Simulation summary

At the G0W0 from r²SCAN level, spinel Sn$_3$N$_4$ shows an excess of the least direct gap over the band gap by G0W0 from r2SCAN of 0.00 eV.
At the G0W0 from r²SCAN level, ZrSnS3 (Pnma) (start: r²SCAN) shows an excess of the least direct gap over the band gap by G0W0 from r2SCAN of 0.00 eV.
According to G0W0 from r²SCAN, spinel HgIn$_2$S$_4$ has an excess of the least direct gap over the band gap by G0W0 from r2SCAN of 0.26 eV.
According to G0W0 from r²SCAN, YAlF$_6$ (#225) (start: r²SCAN) has an excess of the least direct gap over the band gap by G0W0 from r2SCAN of 0.00 eV.